First-principles data

We ran PBE0-D3(BJ) on r2SCAN+rVV10 geometries on the reaction Ta-O + HCl → Ta-Cl + H-O of one molecule with one Ta-O bond in a-Ta2O5 (local geometry of one site selected for a low transition state: Ta–O 1.89 Å, Ta–O–Ta 160°, 5 O nearest neighbours at the attacked Ta, 2 Ta at the leaving O) (remark: a learned potential made the glass; the attacked bond doesn't fully break; a higher saddle may lie on the way) and found that its calculated electronic gap of the cell at k = 0 in the transition state (TS) is 5.24 eV.
When the reaction Sc-O + HF → Sc-F + H-O of one molecule with one Sc-O bond in a-Sc2O3 (at a 2.11 Å bond chosen for low product energy, attacked Sc: 6 O, leaving O: 4 Sc at 101°, 104° and 113° to the bond) is calculated with PBE0-D3(BJ) on r2SCAN+rVV10 geometries (remark: a learned potential made the glass), the calculated band gap at Γ of the host cell before the molecule is added is 5.94 eV.
When the reaction Si-O + HF → Si-F + H-O of one molecule with one Si-O bond in a-CaMgSi2O6 (for cleavage of an individual 1.62 Å Si–O bond chosen for a low-lying transition state, target Si bearing 4 O, departing O shared by 1 Si and 2 Mg at 110° and 120° to that bond) is calculated with r2SCAN+rVV10 (remark: a learned potential made the glass), the calculated band gap at Γ of the host cell before the molecule is added is 4.63 eV and the calculated HOMO–LUMO gap of the reactant-complex cell at Γ is 4.65 eV.
When the reaction P-O + CH3OH → P-OCH3 + H-O of one molecule with one P-O bond in phosphorus-doped oxide (PSG) with 1 P per 8 Si (Si32P4O74 cell) (for one representative 1.58 Å P–O bond, attacked P coordinated by 4 O, leaving O by 2 P, P–O–P angle 132°) is calculated with r2SCAN+rVV10 (remark: the glass is a bond-switching model), the calculated band gap at Γ of the host cell before the molecule is added is 5.77 eV, the calculated HOMO–LUMO gap of the reactant-complex cell at Γ is 4.96 eV and the calculated Eg(Γ) of the product cell is 5.49 eV.